{"formula": "CuTeSe(001) slab", "sg": "No. 198", "case": "12.6 Å thick film", "xc": "PET-MAD-S 1.6 (machine-learned potential)", "surface energy σ [J/m2]": 0.17}
{"formula": "TaGa2Al intermetallic", "sg": "No. 139", "case": "(100) facet, 15.2 Å thick film", "xc": "optB88-vdW", "remark": "doubtful: it includes the strain energy of another functional's geometry", "surface energy σ [J/m2]": 1.55}
{"formula": "Ni2MnGa intermetallic", "sg": "No. 139", "case": "(100) facet, 3.7 Å thick film", "xc": "PET-OMat-S (machine-learned potential)", "surface energy σ [J/m2]": 1.73}
{"formula": "Y2ZnIn intermetallic", "sg": "No. 225", "case": "(110) facet, 7.7 Å thick film", "xc": "PBEsol", "surface energy σ [J/m2]": 1.10}
{"formula": "Ba2Ag3Se2S2(100) slab", "sg": "No. 139", "case": "4.8 Å thick film", "xc": "PBEsol", "surface energy σ [J/m2]": 0.51}
{"formula": "magnesium zinc aluminum germanide (Mg3ZnAl3Ge2)", "sg": "No. 189", "case": "(10-10) facet, 11.7 Å thick film", "xc": "HSE06", "remark": "doubtful: it includes the strain energy of another functional's geometry", "surface energy σ [J/m2]": 0.78}
{"formula": "zirconium titanium silicide (ZrTiSi4)", "sg": "No. 51", "case": "(100) facet, 3.6 Å thick film", "xc": "r2SCAN", "surface energy σ [J/m2]": 1.64}
{"formula": "Hf2N2O(010) slab", "sg": "No. 11", "case": "3.4 Å thick film", "xc": "PBEsol", "surface energy σ [J/m2]": 1.43}
{"formula": "strontium nickel phosphide (SrNi2P2)", "sg": "No. 139", "case": "(100) facet, 3.9 Å thick film", "xc": "MACE-MPA-0 (machine-learned potential)", "surface energy σ [J/m2]": 0.84}
{"formula": "ScHfZn2 intermetallic", "sg": "No. 123", "case": "(110) facet, 9.2 Å thick film", "xc": "r2SCAN+SOC", "remark": "doubtful: it includes the strain energy of another functional's geometry", "surface energy σ [J/m2]": 1.61}
{"formula": "AgSn2Bi", "sg": "Cmcm", "case": "(001) surface, 12.8 Å film", "xc": "PBEsol", "surface energy σ [J/m2]": 0.62}
{"formula": "VMo4GeSi2(101) slab", "sg": "No. 140", "case": "10.8 Å thick film", "xc": "PBEsol", "surface energy σ [J/m2]": 2.41}